{"compound": "SiO2 (amorphous, free surface OH: 1.4 nm⁻²)", "system": "etch step (*O)2SiF2 + HF(g) + H2O(g) → (*O)SiF3 + *OH + H2O(g) (HF breaking the Si-O back bond, with H2O as the proton's relay; once the site has reacted with 1 HF), at the Si atom initially bonded to two F (1.58, 1.58 Å) and two O (1.59, 1.61 Å), 1.61 Å bond cleaved, 1.45 nm² surface cell", "method": "r2SCAN+rVV10", "remark": "not checked against measurements; one patch of a glass that a learned potential made; one site of one small amorphous model; the surface is metastable, as it has a lower form", "pre-reaction coadsorption energy of the two molecules (negative values indicate binding) [eV]": -1.34, "reaction energy from separated reactants to adsorbed products [eV]": -1.50}